{"compound": "Sr2PbI6", "space_group": "C2/m", "method": "HSE06", "calculated smallest valence-to-conduction band separation at the same k-point [eV]": 3.74, "calculated E_gap with SO coupling [eV]": 2.95, "calculated minimum vertical band gap in the presence of SOC [eV]": 3.03}
{"compound": "monoclinic WAmSrNaO6", "space_group": "Cm, no. 8", "method": "HSE06", "calculated smallest valence-to-conduction band separation at the same k-point [eV]": 3.17}
{"compound": "SrPdP6", "space_group": "C2/m", "method": "r²SCAN", "calculated smallest valence-to-conduction band separation at the same k-point [eV]": 0.51}
{"compound": "triclinic SnPuRbBr6", "space_group": "P1, no. 1", "method": "HSE06", "calculated smallest valence-to-conduction band separation at the same k-point [eV]": 3.25}
{"compound": "trigonal CaGeIrO6", "space_group": "P-31c, no. 163", "method": "HSE06", "calculated smallest valence-to-conduction band separation at the same k-point [eV]": 1.87}
{"compound": "Y2Te5O13", "space_group": "P-1", "method": "HSE06", "calculated smallest valence-to-conduction band separation at the same k-point [eV]": 4.28, "calculated E_gap with SO coupling [eV]": 4.16, "calculated minimum vertical band gap in the presence of SOC [eV]": 4.23}
{"compound": "monoclinic Li15N8H9", "space_group": "Pc, no. 7", "method": "HSE06", "calculated smallest valence-to-conduction band separation at the same k-point [eV]": 3.91, "calculated E_gap with SO coupling [eV]": 3.91}
{"compound": "triclinic C17H16OS", "space_group": "P-1, no. 2", "method": "r2SCAN+rVV10", "calculated smallest valence-to-conduction band separation at the same k-point [eV]": 3.47}
{"compound": "triclinic C12H30N8O6Pt", "space_group": "P-1, no. 2", "method": "HSE06", "calculated smallest valence-to-conduction band separation at the same k-point [eV]": 3.73, "calculated E_gap with SO coupling [eV]": 3.54, "calculated minimum vertical band gap in the presence of SOC [eV]": 3.65}
{"compound": "K2Ce2S5", "space_group": "Cmce", "method": "HSE06", "calculated smallest valence-to-conduction band separation at the same k-point [eV]": 1.46, "calculated E_gap with SO coupling [eV]": 1.30, "calculated minimum vertical band gap in the presence of SOC [eV]": 1.30}
{"compound": "Li2VSiO5", "space_group": "P4/nmm", "method": "HSE06", "calculated smallest valence-to-conduction band separation at the same k-point [eV]": 4.05}
{"compound": "tetragonal SnBeTl2S4", "space_group": "I-4, no. 82", "method": "HSE06", "calculated smallest valence-to-conduction band separation at the same k-point [eV]": 2.99, "calculated E_gap with SO coupling [eV]": 2.18, "calculated minimum vertical band gap in the presence of SOC [eV]": 2.71}
{"compound": "monoclinic Mo2CuSbO8", "space_group": "C2/c, no. 15", "method": "HSE06", "calculated smallest valence-to-conduction band separation at the same k-point [eV]": 1.59, "calculated E_gap with SO coupling [eV]": 1.51, "calculated minimum vertical band gap in the presence of SOC [eV]": 1.55}
{"compound": "trigonal Bi2TlNa2Rb3", "space_group": "P3m1, no. 156", "method": "r2SCAN+rVV10", "calculated smallest valence-to-conduction band separation at the same k-point [eV]": 0.92, "calculated E_gap with SO coupling [eV]": 0.35}
{"compound": "orthorhombic Mo2HoKO8", "space_group": "Pbcn, no. 60", "method": "HSE06", "remark": "4f levels left out", "calculated smallest valence-to-conduction band separation at the same k-point [eV]": 4.99}
{"compound": "monoclinic PtCaH2F8", "space_group": "C2/m, no. 12", "method": "HSE06", "calculated smallest valence-to-conduction band separation at the same k-point [eV]": 4.95, "calculated E_gap with SO coupling [eV]": 4.72, "calculated minimum vertical band gap in the presence of SOC [eV]": 4.72}